crystal, space group, functional, result, lab value
NaIn2TiI6, No. 1, r2SCAN+U+rVV10 shifted to the HSE06 gap, "refractive index at 589 nm in a direction 30° from the b axis 2.50; n (λ = 589 nm, E at 49° to c) 2.57; refractive index at 589 nm in a direction 55° from the a axis 2.88", -
CsKIBr, No. 160, r2SCAN shifted to the HSE06 gap+SOC, ordinary index n_o at 589 nm (E ⊥ c) 1.71; n_c(589 nm) 1.72, -
CsKSnI4, I4mm, r2SCAN+rVV10 shifted to the HSE06 gap, ordinary index n_o at 589 nm (E ⊥ c) 2.58; n_c(589 nm) 2.22, -
KNiScF6, No. 74, r2SCAN+U shifted to the HSE06 gap, "n_a(589 nm) 1.45; n (E ∥ b, λ = 589 nm) 1.42; n_c(589 nm) 1.44", -
AgInHfTe3, Cmcm, r2SCAN shifted to the HSE06 gap+SOC, "n_a(589 nm) 4.04; n (E ∥ b, λ = 589 nm) 4.44; n_c(589 nm) 4.48", -
Ag4AlF7, No. 12, r2SCAN shifted to the HSE06 gap, "n (E ∥ b, λ = 589 nm) 1.69; n (λ = 589 nm, E nearly ⊥ ab) 1.71; refractive index at 589 nm in a direction 10° from the a axis 1.75", -
FeV3Sb2(PO4)6, P1, r2SCAN+U shifted to the HSE06 gap, "refractive index at 589 nm in a direction 40° from the b axis 1.84; refractive index at 589 nm in a direction 9° from the a axis 1.86; n (λ = 589 nm, E nearly ⊥ ab) 1.95", -
K3CmO3, No. 74, r2SCAN shifted to the HSE06 gap, "n_a(589 nm) 1.93; n (E ∥ b, λ = 589 nm) 1.86; n_c(589 nm) 1.93", -
C6H8I4N4Pb, No. 15, r2SCAN shifted to the HSE06 gap+SOC, "n (λ = 589 nm, E at 22° to c) 2.26; n (E ∥ b, λ = 589 nm) 2.54; refractive index at 589 nm in a direction 31° from the a axis 2.60", -
Li6B4O9, No. 14, r2SCAN shifted to the HSE06 gap, "refractive index at 589 nm in a direction 6° from the a axis 1.50; n (E ∥ b, λ = 589 nm) 1.59; n (λ = 589 nm, E nearly ⊥ ab) 1.60", -
C16H16CaO5S, No. 36, r2SCAN+rVV10 shifted to the HSE06 gap, "n_a(589 nm) 1.72; n (E ∥ b, λ = 589 nm) 1.77; n_c(589 nm) 1.71", -
K3MoCl6, No. 14, r2SCAN+U+rVV10 shifted to the HSE06 gap, "n (E ∥ b, λ = 589 nm) 1.80; refractive index n for 589 nm light polarised normal to (001) 1.80; n_a(589 nm) 1.82", "refractive index 1.702 (greatest principal value, N'g)"